Sn₂Sc₆SiTe₃ (C2/m), external pressure of 0.5 GPa; DFT (r2SCAN) (remark: without LO-TO splitting); highest zone-center phonon 297 cm-1
zinc-blende BeTe; DFT (PBEsol); volume 22.0 Å³/atom
sodium manganese tin bromide (Na₂MnSnBr₆) (R3); PBEsol+DMFT; largest lasting moment of a d shell in the paramagnet 4.873 μB; largest instantaneous moment of a d shell 4.886 μB
Sc4Co (I4/m), -0.5% biaxial strain in the (100) plane; DFT (PBEsol); volume 20.0 Å³/atom
MgCd2S3 (I-4m2); hybrid DFT (HSE06); calculated band gap 2.77 eV
titanium tin oxide (TiSn₂O₆) (P-31m); DFT (r2SCAN); formation energy -2.20 eV/atom
magnesium scandium nitride (Mg₂Sc₆N) (Fm-3m); DFT (PBEsol); shear modulus (Hill average) 41.74 GPa; Young's modulus (Hill average) 103.2 GPa; elastic constant C11 96.70 GPa; elastic constant C12 49.40 GPa; elastic constant C44 61.04 GPa; Poisson's ratio (Hill average) 0.236
Ni-Al compound NiAl₅ (C2/m); DFT (PBEsol); bulk modulus 107 GPa